At the r2SCAN+rVV10 level, the reaction Sr-O + NH3 → Sr-NH2 + H-O of one molecule with one Sr-O bond in a-SrTiO₃ (at one 2.5 Å bond picked as typical, with the attacked Sr bonded to 8 O, and the leaving O to 1 Ti and 4 Sr at angles of 87°, 95°, 104° and 105° to the bond) (remark: not checked against measurements; a learned potential made the glass; other bonds change too; the search is unsure in glasses with a metal) shows an energy of the molecular precursor state relative to the gas-phase molecule plus the empty glass of 0.36 eV. At the r2SCAN level, C on O's site next to a vacancy of O in HfZrO4 in Pc (polar orthorhombic phase, Hf and Zr in alternate (001) planes, charge +3, at a 3-fold site of O, C1 symmetry, atom: the defect's C, with 1 O, 2 Hf and 1 Zr as neighbours) shows a maximum eigenvalue of the atom's 3×3 on-site Hessian block (all other atoms frozen) of 32.1 eV/Å², an on-site IFC (intermediate axis, other atoms fixed) of 12.5 eV/Å² and a self-force constant along the softest principal axis with the rest of the lattice frozen of 6.47 eV/Å². According to DD-PBE0 on HSE06 geometries, a vanadium-for-silicon substitution adjacent to a germanium-for-silicon substitution in 4H-SiC (4H polytype, charge 0, spin 1/2, on the hexagonal site of Si and the quasi-cubic site of Si, about Cs symmetry, nucleus: Si with 4 C at 1.86 to 1.89 Å, 3.09 Å from the atom with the most spin, mean of 2 alike) has a spin-up minus spin-down electron count in the atom's Voronoi cell of 0.007 electrons. At the r2SCAN level, an O atom (bonded to 1 In and 3 Zn; 2.02 Å from the defect) at interstitial H (charge +1; as a hydroxyl; nearest metals Zn at 2.2 Å, Zn at 2.3 Å, Zn at 2.5 Å, Zn at 2.7 Å and Zn at 2.7 Å) in amorphous In-Zn oxide (In:Zn = 1:3) (remark: such values missed their lab check; a learned potential made the glass) shows a C_Q(¹⁷O) of -2.12 MHz and an asymmetry parameter of the nuclear quadrupole interaction of 0.85. According to RPBE//rev-vdW-DF2, the reaction Ru(C2H5)Cp(CO)2* → Ru(C2H5)(CO)2* + (Cp)* on Ru(0001) precovered with 7.5 CO per nm² (1.59 nm² cell) (remark: DFT didn't follow the whole path; the clean surface's value is doubtful; it binds differently on the clean surface) has a change in apparent activation energy relative to the clean surface, both measured from the gas phase of 3.61 eV. According to r2SCAN+rVV10, a Cl atom (in Cl4Ta; bonded to Ta, and to Zr of the surface; accepting an H bond from O; Cl-Ta 2.47 Å, Cl-surface Zr 2.68 Å) of the adsorbed product of the step O-H* + TaCl5 → O-TaCl4* + HCl on hydroxylated monoclinic ZrO2(-111), with 4.5 bridging OH per nm² (coverage 0.75 per nm²) (remark: the product may have lower forms) has a H-to-acceptor distance in the hydrogen bond received from oxygen of 2.58 Å and a vertical offset Δz from the highest non-H atom of the pre-adsorption surface of 1.0 Å. At the r2SCAN molecular dynamics level, one impact of a neutral 25 eV Ar atom on bare Al(111) slab (incident along the normal, aimed at a point 0.1 Å from the highest Al atom, on a line that passes 0.10 Å from Al at the top and 1.54 Å from Al 2.5 Å below the top, slab at 0 K, depths below the host's highest atom, negative above it) (remark: one trajectory, not a mean) shows a change in potential energy ΔU at t = 326.1 fs of 6.00 eV. According to PBE0-D3(BJ)/SMD//B3LYP-D4, the Sc-O bond-breaking reaction in aqueous etching of Sc silicate by the F⁻ ion (cluster model Sc(OH)₂(H₂O)-OSi(OH)₃) (3 further explicit waters, etchant at 1 mol/L, a path on which the metal first binds the new group) (remark: this method missed its lab check; includes the metal's uptake of water; the metal may hold too few waters; forms with a further bridge, which can be much lower, were left out) has a G(product complex) − G(separated reactants) at 25 °C of -38.2 kJ/mol. At the HSE06 level, interstitial O in amorphous In-Ga oxide (In:Ga = 1:2) (at a site where it rests at charge 0 as a peroxide ion, with O bonded to Ga at 1.95 Å, In at 2.18 Å, and O bonded to In at 2.14 Å, In at 2.15 Å) (remark: a learned potential made the glass; not checked against measurements, and a related check on crystals missed; a single hole may be bound too weakly; one site in one model; includes a lasting rearrangement of the glass) shows an effective U parameter (correlation energy) of -1.50 eV. At the rev-vdW-DF2//r2SCAN+rVV10 level, the reaction N2H4 → NHNH2* + H* (dissociative adsorption) on adsorbate-free Ti(0001) (1.19 nm² cell) (remark: r2SCAN+rVV10 missed its lab check on barriers; its electronic state is in doubt; r2SCAN+rVV10's magnetism here may be an artefact) shows a transition state energy with respect to the isolated reactants of -1.49 eV and a reverse activation barrier Ea(rev) of 2.32 eV. At the LAK on r2SCAN geometries level, an O atom (bonded to 2 In and 2 Zn; 3.80 Å from the defect) at an O vacancy (charge +2; the missing O was bonded to 2 In and 2 Zn; nearest metals Zn at 2.1 Å, In at 2.3 Å, In at 2.3 Å, Zn at 2.4 Å and Zn at 3.5 Å) in amorphous InGaZnO_x (In/Ga/Zn molar ratio 2/1/3) (remark: such values missed their lab check; a learned potential made the glass) shows a C_Q(¹⁷O) of -3.69 MHz. At the transition-state theory on RPBE level, an individual Mn atom on the (100) surface of Ni (remark: the same calculation in r2SCAN+rVV10 missed its lab check on barriers) shows a per-path rate constant for hopping in the lowest-barrier direction at 25 °C of 46000 s⁻¹, a per-path rate constant for hopping in the lowest-barrier direction at 100 °C of 1.7e+06 s⁻¹, a per-path rate constant for hopping in the lowest-barrier direction at 250 °C of 1.1e+08 s⁻¹ and a per-path rate constant for hopping in the lowest-barrier direction at 400 °C of 1.1e+09 s⁻¹. According to RPBE on r2SCAN geometries, vacancy-assisted vanadium migration in Ni₂Al₃ intermetallic in No. 164 (on Al's site, paired with a vacancy of Al) has a m_V at the TS of 0.76 μ_B. According to rev-vdW-DF2, an ordered monolayer of the phosphonic acid C10H6F17O3P (R-PO(OH)2 → RPO3H* + ½ H2, R = 1H,1H,2H,2H-perfluorodecyl) on (111) face of bare iridium (2.62 molecules per nm², 1 per cell) (remark: not checked against measurements) has a substrate work function before coating of 5.79 eV. At the LDA on r2SCAN+rVV10 geometries level, a polar o-phase (Pca21) ZrO₂ (001) film with 6 layers of metal ions and vacuum on both sides (polar axis c, 1×2 cell, with 2 × (OH⁻ added on the positive face and H⁺ added on the negative face), doped with 1 Zn for Zr and 1 O vacancy per 53 Å² cell, dopants in the outermost cation layer at the polarization's negative face) (remark: not checked against measurements; sensitive to the arrangement of H) shows a change in vacuum-level offset upon doping (positive-polarization face minus negative-polarization face) of -0.89 eV. At the HSE06 (partly with r2SCAN force constants) + T-matrix and Boltzmann transport level, Au on Hf's site in monoclinic HfO2 in P21/c (charge -3, Au relaxed off the site, like an interstitial beside a vacancy, no free-carrier scattering, 1e20 defects/cm³, averaged over directions) (remark: the same calculation in r2SCAN missed its lab check on dopants that give free carriers; the defect's scattering is probably a little low; the host's anharmonic force constants fit less well than usual) shows a κL reduction at room temperature of 37 % and an additional thermal resistivity at room temperature of 45 m K/kW.